{"compound": "initially bare InP(110), after adsorbing 4.1 HF per nm²", "system": "removal of one surface atom as PF3(g), 1.47 nm² cell", "method": "RPBE//r2SCAN+rVV10", "remark": "not checked against measurements; a rebuilt layer, which a real surface needn't reach; an upper bound", "removal energy (at the easiest site found, with any ligands taken from the surface) [eV]": 0.86}
{"compound": "initially clean Al(110) after adsorption of 13.3 I atoms per nm²", "system": "removal of one surface atom as AlI(g), 0.90 nm² surface cell", "method": "r2SCAN+rVV10", "remark": "not checked against measurements; a rebuilt layer, which a real surface needn't reach; an upper bound", "removal energy (at the easiest site found, with any ligands taken from the surface) [eV]": 1.02}